When the EuAuIn4 (001) surface [Cmcm] (terminated by half a plane of EuAuIn, with In beneath) is calculated with r2SCAN meta-GGA, the surface relaxation Δz of the outer Eu atoms (relative to the slab center, outward positive) is -0.51 Å, the surface relaxation Δz of the outer Au atoms (relative to the slab center, outward positive) is -0.61 Å and the surface relaxation Δz of the outer In atoms (relative to the slab center, outward positive) is -0.12 Å.